Simulation summary

With HSE06 on r2SCAN geometries, we obtain for a Ga atom (bonded to 4 O; 2.96 Å from the defect) at interstitial H (charge -1; as a hydroxyl; nearest metals Zn at 2.5 Å, Ga at 2.5 Å, Zn at 2.6 Å, Ga at 2.7 Å and Zn at 2.8 Å) in amorphous Ga-Zn oxide (Ga:Zn = 1:2) (remark: such values missed their lab check; a learned potential made the glass; it may ionize in a larger cell; metals trap two of the electrons, and in HSE06 such forms are almost never as stable as charge +1) a ⁷¹Ga quadrupolar coupling constant C_Q of 7.7 MHz.
With HSE06 on r2SCAN geometries, we obtain for a Ga atom (bonded to 4 O; to 5 O without the defect; 2.38 Å from the defect) at interstitial H (charge +1; as a hydroxyl; nearest metals Zn at 2.4 Å, Ga at 2.4 Å, In at 2.6 Å, In at 2.6 Å and In at 2.7 Å) in amorphous mixed oxide of indium, gallium and zinc in the atomic proportions 1:2:1 (remark: such values missed their lab check; a learned potential made the glass) a ⁷¹Ga quadrupolar coupling constant C_Q of 17.1 MHz.
Calculations on a Ga atom (with a share of the trapped electrons; neighbours O at 1.85 and 1.86 Å; nearest metal In at 2.76 Å; 2.73 Å from the defect) at an O vacancy (charge 0; the missing O was bonded to 1 In and 2 Zn; nearest metals Zn at 1.9 Å, Zn at 2.0 Å, Ga at 2.7 Å, In at 2.7 Å and Zn at 3.5 Å) in amorphous mixed oxide of indium, gallium and zinc in the atomic proportions 1:1:2 with HSE06 on r2SCAN geometries (remark: such values missed their lab check; a learned potential made the glass) yield a ⁷¹Ga quadrupolar coupling constant C_Q of 55.4 MHz and an EFG tensor asymmetry of 0.42.
With LAK on r2SCAN geometries, we obtain for a Ga atom (bonded to 5 O; 3.76 Å from the defect) at an O vacancy holding one H (charge -1; as H on metal; the missing O was bonded to 3 In and 1 Ga; nearest metals Ga at 1.5 Å, In at 2.4 Å, In at 2.4 Å, In at 2.5 Å and Ga at 3.6 Å) in amorphous indium-gallium oxide (1:1 In:Ga) (remark: such values missed their lab check; a learned potential made the glass; it may ionize in a larger cell; metals trap two of the electrons, and in HSE06 such forms are almost never as stable as charge +1) a ⁷¹Ga quadrupolar coupling constant C_Q of -20.8 MHz.